Calculated properties

* C<sub>7</sub>Si<sub>6</sub>Sn (R3m, rhombohedral), -1% biaxial strain parallel to (11-20): GGA-PBE lattice constant a 3.145 Å, lattice constant c 54.07 Å, density 3.967 g/cm³, mean distance to the nearest neighbour 1.892 Å, shortest distance from Sn to its first shell of neighbours 2.047 Å, longest distance from Sn to its first shell of neighbours 2.190 Å
* ordered AlSb<sub>0.25</sub>As<sub>0.75</sub> (P-43m, cubic), +1.5% equibiaxial strain in (001), other strain components zero: GGA-PBEsol mean distance to the nearest neighbour 2.524 Å, shortest distance from As to its first shell of neighbours 2.509 Å, longest distance from As to its first shell of neighbours 2.510 Å
* GaInO3 (R32): r²SCAN electron effective mass 0.21 m_e
* ordered Ge<sub>1.5</sub>Si<sub>1.5</sub>N<sub>4</sub> (R3, rhombohedral): PET-MAD-S 1.6 (machine-learned potential) formation energy -0.66 eV/atom
* ordered Ga<sub>0.5</sub>Al<sub>0.5</sub>Sb (P3m1, trigonal), -4.5% biaxial strain parallel to (11-20): DFT-LDA lowest optical phonon at the zone centre (negative if imaginary) 28.90 cm⁻¹
* SeSnTeZn (Pm, monoclinic), -2% biaxial strain parallel to (001): r²SCAN volume 29.4 Å³/atom
* AlLa<sub>2</sub>LuO<sub>6</sub> (Pm, monoclinic): GGA-PBE shortest distance from La to its first shell of neighbours 2.341 Å, longest distance from La to its first shell of neighbours 2.573 Å
* CHfWZr (P-6m2, hexagonal), -2% axial strain in the [0001] direction: GGA-PBEsol density of states within about 0.2 eV of the Fermi level 0.863 states/eV per atom, energy relative to the unstrained cell 4.892 meV/atom, uniaxial stress, positive in tension -4.788 GPa
* ordered W<sub>0.75</sub>Mo<sub>0.25</sub>O<sub>3</sub> (I4mm, tetragonal), +0.8% axial strain in the [001] direction: HSE06@PBE theoretical smallest direct gap 1.993 eV
* In3Ga2P2As3 (R3m): rev-vdW-DF2 theoretical band gap 0.00 eV
* AlGaN<sub>3</sub>Y (Imm2, orthorhombic): GGA-PBE hole mass (harmonic mean over directions) 0.423 m_e
* Ga3AlAs2P2 (P3m1): GGA-PBE volume 22.2 Å³/atom
* C14 YOs2 (P63/mmc), -3% biaxial strain in the (0001) plane: r²SCAN volume 17.3 Å³/atom
* Hf2SnO6 (P-3m1): r2SCAN+rVV10 theoretical smallest direct gap 3.643 eV
* ordered Nb<sub>0.5</sub>Ta<sub>0.5</sub>O<sub>2</sub> (P2<sub>1</sub>/c, monoclinic), at 4 GPa: GGA-PBE lattice constant a 5.058 Å, lattice constant b 5.097 Å, lattice constant c 5.036 Å, density 8.661 g/cm³, mean distance to the nearest neighbour 2.030 Å, mean distance from the Ta site to its 6 nearest neighbours 2.043 Å
* Cd<sub>2</sub>HgS<sub>2</sub>Se (Imm2, orthorhombic): SevenNet-0+D3(BJ) (machine-learned potential) (remark: without LO-TO splitting) highest zone-center phonon 275 cm-1
* CdHgS<sub>5</sub>Zn<sub>3</sub> (R3m, rhombohedral), -0.8% biaxial strain parallel to (0001): Stillinger-Weber (force field) volume 21.6 Å³/atom
* ordered WGe<sub>0.5</sub>Si<sub>1.5</sub> (C2/m, monoclinic), +0.5% axial strain in the [100] direction: SevenNet-0 (machine-learned potential) volume 14.2 Å³/atom
* Pb6SnS7 (R-3), -3% uniaxial strain along [11-20]: GGA-PBEsol energy relative to the unstrained cell 3.601 meV/atom, uniaxial stress, positive in tension -1.645 GPa
* MoS<sub>3</sub>SeW (P3m1, trigonal): HSE06@PBE theoretical band gap 1.21 eV
* MgZn3O4 (Pmm2): revPBE (remark: doubtful) hole mass (harmonic mean over directions) 0.662 m_e
* AsGa<sub>2</sub>In<sub>3</sub>P<sub>4</sub> (R3m, rhombohedral), +1.5% axial strain in the [0001] direction: GGA-PBE (remark: doubtful: the gap is so narrow that the bands may be inverted) hole mass (harmonic mean over directions) 0.061 m_e
* GaMn<sub>3</sub>N (P4/mmm, tetragonal), +3% biaxial strain parallel to (001): GGA-PBEsol (remark: not the ground state; doubtful: the cells may be in different spin or electronic states, so their differences needn't come from the stated change) density of states within about 0.4 eV of the Fermi level 0.905 states/eV per atom, largest spin moment on one atom 1.797 μB, energy relative to the unstrained cell 22.02 meV/atom, mean in-plane stress, positive in tension 10.08 GPa [experiment: unstrained GaMn3N (cubic, Pm-3m): ordered moment 2.34 μB (for Mn, 4.2 K)]
* cubic PbZrO3 (Pm-3m): HSEsol theoretical smallest direct gap 3.400 eV